First-principles data

Task: estimate the GGA-PBEsol result for Hf3TaSn2B4 [#156].
Answer: net magnetic moment 0.0 μB/atom

Q: What does r2SCAN+U give for LiCrF6 [#148] (remark: the magnetic order is undecided)?
A: The net magnetic moment is 0.1 μB/atom.